Compound; Symmetry; Functional; net magnetic moment μ [μ_B/atom]
orthorhombic TaNiB2; Pnma, No. 62; r²SCAN; 0.00
TiTaReOs; R-3m; r²SCAN; 0.00
Cs2Ni2W3O12; C2/c; r2SCAN+U; 0.00
trigonal ZrNb3In2C2; P3m1, No. 156; r²SCAN; 0.00
orthorhombic K2NaAgAl4S8; P2_12_12_1, No. 19; r2SCAN+rVV10; 0.00
triclinic Mg2AlF7; P-1, No. 2; r²SCAN; 0.00
orthorhombic WReIrB6; Ama2, No. 40; r²SCAN; 0.00
tetragonal Na2PdH4; P4_2/mnm, No. 136; r²SCAN; 0.00